First-principles data

compound	case	theory	remark	C_Q(⁷¹Ga) [MHz]	asymmetry parameter of the nuclear quadrupole interaction
amorphous InGaZnO4	Ga atom (bonded to 4 O; 2.80 Å from the defect) at an O vacancy (charge +2; the missing O was bonded to 1 In, 2 Ga and 1 Zn; nearest metals Ga at 2.3 Å, In at 2.4 Å, Ga at 2.5 Å, Ga at 2.8 Å and Zn at 2.9 Å)	r²SCAN	such values missed their lab check; a learned potential made the glass	12.9	0.28